Simulation summary

A Si atom (in CH3Cl2Si; bonded to C and 2 Cl, and to Ti of the surface) of reacted SiMeCl3 (split into CH3Cl2Si (on Ti) and Cl (on Ti)) on clean (100) surface of TiN (surface coverage 0.86 nm⁻²) was studied in r2SCAN on r2SCAN+rVV10 geometries (remark: other products may be lower), where its ground-state QTAIM charge of Si equals 1.56 e, its q_Bader(Si) with the core hole (hole charge included) equals 0.99 e and its number of electrons gained by the adsorbate on core-hole formation from Bader analysis, which overestimates the charge transfer equals 0.77.
Within r2SCAN on r2SCAN+rVV10 geometries, a surface Si atom (bonded to 3 C, and to Cl of the adsorbate; 0.1 Å below the adsorbate-free surface's top heavy atom; Si-C 1.78 to 1.89 Å, Si-adsorbate Cl 2.26 Å) beside intact adsorbed HfCl4 on adsorbate-free 4H-SiC(11-20) surface (surface coverage 0.93 nm⁻²) is found to have a ground-state QTAIM charge of Si of 2.75 e and a q_Bader(Si) with the core hole (hole charge included) of 1.92 e.
A surface Si atom (bonded to 3 Co and 2 Si, and to Cl of the adsorbate; level with the adsorbate-free surface's top heavy atom) beside reacted GaCl3 (split into Cl2Ga (on Co and Si) and Cl (on Co and Si)) on pristine CoSi2(111) terminated by a complete Si–Co–Si triple layer (surface coverage 0.91 nm⁻²) was studied in r2SCAN on r2SCAN+rVV10 geometries (remark: other products may be lower), where its ground-state QTAIM charge of Si equals 0.91 e and its q_Bader(Si) with the core hole (hole charge included) equals -0.03 e.
A surface Si atom (bonded to 3 Si, and to Ta of the adsorbate; 0.2 Å below the adsorbate-free surface's top heavy atom) beside reacted Ta(NtBu)(NEt2)3 (split into C12H29N3Ta (on Si) and C4H10N (on Si)) on unpassivated silicon (100) in the p(2×2) tilted-dimer structure (surface coverage 0.42 nm⁻²) was studied in r2SCAN on r2SCAN+rVV10 geometries (remark: other products may be lower), where its ground-state QTAIM charge of Si equals -0.32 e and its q_Bader(Si) with the core hole (hole charge included) equals -1.27 e.
Within r2SCAN on r2SCAN+rVV10 geometries, a Si atom (in H4Si2; bonded to 2 H and Si, and to O of the surface; one of 2 alike) of reacted Si2H6 (split into H4Si2 (on O and Zn) and 2 × H (on Zn)) on wurtzite (B4) ZnO with a bare (10-10) surface (surface coverage 0.75 nm⁻²) (remark: other products may be lower) is found to have a ground-state QTAIM charge of Si of 2.10 e, a q_Bader(Si) with the core hole (hole charge included) of 1.22 e, a number of electrons gained by the adsorbate on core-hole formation from Bader analysis, which overestimates the charge transfer of 0.47 and a full span of initial-state Si 2p3/2 XPS shifts within the set of like atoms (highest − lowest) of 0.14 eV.
Within r2SCAN on r2SCAN+rVV10 geometries, a surface Si atom (bonded to 4 N; 0.6 Å below the adsorbate-free surface's top heavy atom; one of 3 alike) beside intact adsorbed EtOH on clean β-Si3N4(10-10) surface (surface coverage 0.76 nm⁻²) (remark: a bond of the surface opens) is found to have a ground-state QTAIM charge of Si of 2.98 e, a q_Bader(Si) with the core hole (hole charge included) of 2.77 e and a full span of initial-state Si 2p3/2 XPS shifts within the set of like atoms (highest − lowest) of 0.18 eV.
Within r2SCAN on r2SCAN+rVV10 geometries, a surface Si atom (bonded to Si and 2 Ge, and to N of the adsorbate; 0.4 Å below the adsorbate-free surface's top heavy atom) beside intact adsorbed SiMe2(NMe2)2 on clean Si0.5Ge0.5(100)-p(2×2) with buckled dimers (surface coverage 0.82 nm⁻²) (remark: one random arrangement of the alloy; at best metastable, as a reacted form is lower) is found to have a ground-state QTAIM charge of Si of 0.47 e and a q_Bader(Si) with the core hole (hole charge included) of -0.21 e.